Calculated properties

formula & symmetry & measured & functional & result \\
\hline
BaHgFeAs2 & F222 & - & PBE & density 7.408 g/cc; mean NN distance 2.829 Å; lattice constant a 6.049 Å; lattice constant b 6.058 Å; unit cell dimension c 13.30 Å; avg. NN distance at the Hg site (4 neighbors) 2.664 Å \\
AlNbO4 & I-4m2 & - & r2SCAN & density 4.462 g/cc; mean NN distance 1.924 Å; lattice constant a 3.803 Å; unit cell dimension c 9.463 Å; avg. NN distance at the Al site (6 neighbors) 1.926 Å \\
Td-WSe2 & - & WSe2 (hexagonal, P63/mmc): density = 9.2 g/cm³ (298 K) & PBE+D3(BJ) & density 9.258 g/cc; mean NN distance 2.548 Å; lattice constant a 3.288 Å; lattice constant b 5.910 Å; unit cell dimension c 12.62 Å; avg. NN distance at the Se site (3 neighbors) 2.572 Å \\
ordered Ga0.5In0.5N & Cmmm & - & PBEsol & density 7.986 g/cc; mean NN distance 2.161 Å; lattice constant a 6.274 Å; lattice constant b 12.55 Å; unit cell dimension c 4.491 Å; avg. NN distance at the Ga site (6 neighbors) 2.181 Å \\